DFT results

Within r2SCAN on r2SCAN+rVV10 geometries, a C atom (bonded to 3 F and C; C-F 1.32 to 1.38 Å, C-C 1.56 Å) of intact adsorbed hexafluoroacetylacetone (enol) on surface-hydroxylated m-HfO2(001) (7.6 OH_br/nm²) (0.95 nm⁻² coverage) (remark: at best metastable, as a reacted form is lower) is found to have a Bader charge of C (ground state) of 1.84 e, a Bader charge of C (with the core hole, counting its charge) of 0.92 e and an adsorbate's gain of Bader electrons with the core hole (which overstates the charge transfer) of 0.20. A C atom (in C4H12NO3Si; bonded to 3 H and C; C-C 1.52 Å) of the adsorbed product of the step O-SiH2(NEt2)* + O3 → O-SiH2(NEtCHMe-OOOH)* (earlier: SiH2(NEt2)2 binds at O-H and loses NEt2 as HNEt2) on α-cristobalite SiO2(101) slab with single (Q3) silanols at a coverage of 4.9 nm⁻² (0.61 nm⁻² coverage) was studied in r2SCAN on r2SCAN+rVV10 geometries (remark: the product may have lower forms), where its Bader charge of C (ground state) equals 0.04 e, its Bader charge of C (with the core hole, counting its charge) equals -1.12 e and its adsorbate's gain of Bader electrons with the core hole (which overstates the charge transfer) equals 0.05.